## NaZnScF6 in P42nm
r²SCAN results
V/N: 12.8 Å³/atom

## cubic intermetallic CrMnRuAl in F4̄3m, cubic
r²SCAN results
V/N: 13.7 Å³/atom